Computed values

Compound; Symmetry; Case; Theory; Remark; Zirconium-91 principal hyperfine coupling (smallest in magnitude) [MHz]; Intermediate-magnitude principal value of the ⁹¹Zr hyperfine tensor [MHz]; ⁹¹Zr principal hyperfine coupling constant of largest magnitude [MHz]
monoclinic zirconia; P21/c, No. 14; fluorine-fluorine pair (FO–FO), charge +1, spin 1/2, on the O site with 3 Zr at a mean 2.09 Å and the O site with 3 Zr at a mean 2.09 Å, about C1 symmetry, nucleus: Zr with 7 O at 2.07 to 2.27 Å, 3.28 Å from the atom with the most spin; HSE06 hybrid DFT; "hardly checked against measurements for such a metal; much of the isotropic part may be the PAW potential's error; the isotropic part is numerically unsure by about 3 MHz; the orbital term is left out, and may be large; the isotropic part lacks core polarization"; 11.8; 22.8; 26.8